Calculated properties

With HSE, we obtain for Zr3Ru3Si2Ge in P-6, No. 174 a density of states within about 0.4 eV of the Fermi level of 0.351 states/eV per atom. Calculations on YRu4Si6 in I-42m (-4.5% uniaxial strain along [110]) with WC yield a density of states within about 0.4 eV of the Fermi level of 0.362 states/eV per atom. With r²SCAN, we obtain for TiRh4ZnCdAl in P4mm, No. 99 (+1% uniaxial strain parallel to [001]) a density of states within about 0.4 eV of the Fermi level of 0.269 states/eV per atom, an energy relative to the unstrained cell of 0.656 meV/atom and a uniaxial stress, positive in tension of 1.668 GPa. With r²SCAN, we obtain for NiCo3Si8 in Cmmm, No. 65 ((001)-plane biaxial strain: -2.4%) a density of states within about 0.4 eV of the Fermi level of 0.252 states/eV per atom, an energy relative to the unstrained cell of 16.67 meV/atom and a mean in-plane stress, positive in tension of -9.384 GPa. Calculations on LaCuSb in P63/mmc with r²SCAN yield a density of states within about 0.4 eV of the Fermi level of 0.166 states/eV per atom. Calculations on P2SeS2O2 in C2/c, No. 15 with r2SCAN+D3(BJ) yield a density of states within about 0.4 eV of the Fermi level of 0.207 states/eV per atom. With GGA-PBEsol, we obtain for SnSeS in P4/mbm, No. 127 a density of states within about 0.4 eV of the Fermi level of 0.141 states/eV per atom. With r²SCAN, we obtain for Ta3Nb2CrC6 in P3m1 (-4.5% uniaxial strain along [1-100], other dimensions held) a density of states within about 0.4 eV of the Fermi level of 0.304 states/eV per atom, a spin polarisation near the Fermi level of 2.63 % and a largest spin moment on one atom of 2.025 μB. With r²SCAN, we obtain for SrAuIn in Pnma, No. 62 ((001)-plane biaxial strain: +2.25%) a density of states within about 0.4 eV of the Fermi level of 0.484 states/eV per atom, an energy relative to the unstrained cell of 4.287 meV/atom and a mean in-plane stress, positive in tension of 1.120 GPa. With rev-vdW-DF2, we obtain for BAl5N5Sb in P3m1, No. 156 a density of states within about 0.4 eV of the Fermi level of 0.144 states/eV per atom. Calculations on copper cadmium tin selenide in Ama2, No. 40 with TASK yield a density of states within about 0.4 eV of the Fermi level of 0.322 states/eV per atom. Calculations on Ti3Ru2Ir in I4/mmm, No. 139 ((001)-plane biaxial strain: +1.2%) with optPBE-vdW yield a density of states within about 0.4 eV of the Fermi level of 0.976 states/eV per atom. With r²SCAN, we obtain for RuCo3Si8 in Cmmm, No. 65 a density of states within about 0.4 eV of the Fermi level of 0.382 states/eV per atom. With r²SCAN, we obtain for RbLiIrCl6 in P312, No. 149 a density of states within about 0.4 eV of the Fermi level of 0.516 states/eV per atom, a spin polarisation near the Fermi level of -61.47 % and a largest spin moment on one atom of 0.598 μB. With r²SCAN, we obtain for tantalum digermanide in Pnma, No. 62 (+1.5% uniaxial deformation along [100], cell otherwise fixed) a density of states within about 0.4 eV of the Fermi level of 0.433 states/eV per atom, an energy relative to the unstrained cell of 3.123 meV/atom and a uniaxial stress, positive in tension of 4.003 GPa. Calculations on Zr8Co2N in C2/m (+2.4% uniaxial strain along [010], other dimensions held) with vdW-DF (remark: doubtful: the average over energy may be far from the value at the Fermi level itself, and can even change the other way) yield a density of states within about 0.4 eV of the Fermi level of 0.981 states/eV per atom.